* CaF₆HgNa₂ (space group R3): r2SCAN + SOC spin splitting of the valence band 47 meV, conduction band spin-splitting energy 0.00 meV
* IrScTi (space group Pnma): r²SCAN volume per atom 18 Å³/atom
* C₂₆H₂₈Cl₂N₄O₂RuS₂ (space group C2): r2SCAN+rVV10 VB1–VB2 splitting 0.03 eV
* RhSnTi (space group P6₃/mmc): r²SCAN number of 3d electrons per titanium atom in filled states 2.9, normalized first moment of the occupied Ti 3d projected density of states about E_F -1.88 eV, number of 4d electrons per rhodium atom in filled states 8.5, normalized first moment of the occupied Rh 4d projected density of states about E_F -2.90 eV, number of 5s electrons per tin atom in filled states 1.3, normalized first moment of the occupied Sn 5s projected density of states about E_F -8.57 eV
* Au₄Hf₃ (space group I4/mmm): r²SCAN elastic stiffness C11 208 GPa, elastic stiffness C12 148 GPa, elastic stiffness C13 122 GPa, elastic stiffness C33 252 GPa, elastic stiffness C44 80.5 GPa, elastic stiffness C66 112 GPa
* GePd₃Si₂Ti₃ (space group P6̄2m): r²SCAN d_NN(Pd–Si) 2.40 Å, d_NN(Pd–Ge) 2.54 Å, d_NN(Ti–Ge) 2.69 Å
* La2CuGeN (space group P21/m): r²SCAN average Bader charge of La 1.63 e, average Bader charge of Cu -0.20 e, average Bader charge of Ge -1.37 e, average Bader charge of N -1.68 e
* BaK₂SnTe₄ (space group I4̄2m): r2SCAN+rVV10 volume per atom 37 Å³/atom
* CaLaSn (space group P4/nmm): r²SCAN plasma frequency ω_p 1.72 eV, Fermi-surface rms average of v_F 3.15 ×10⁵ m/s, ρ_0 × λ 57.2 ×10⁻¹⁶ Ω m², ω_p,min 1.60 eV, ω_p,max 1.92 eV, ρλ product along the best axis 42.4 ×10⁻¹⁶ Ω m²
* YZrNi2 (space group Amm2): r²SCAN L* 79, a* (CIELAB colour) -1, colour coordinate b* 1, CIELAB chroma 1
* DyNiGe2 (space group Immm): r²SCAN plasma frequency ω_p 3.95 eV, Fermi-surface rms average of v_F 5.29 ×10⁵ m/s, ρ_0 × λ 17.9 ×10⁻¹⁶ Ω m², ω_p,min 2.84 eV, ω_p,max 4.51 eV, ρλ product along the best axis 14.0 ×10⁻¹⁶ Ω m²
* FeCo (space group P-3m1): r²SCAN plasma frequency ω_p 6.53 eV, Fermi-surface rms average of v_F 6.55 ×10⁵ m/s, ρ_0 × λ 10.2 ×10⁻¹⁶ Ω m², ω_p,min 6.43 eV, ω_p,max 6.58 eV, ρλ product along the best axis 9.70 ×10⁻¹⁶ Ω m²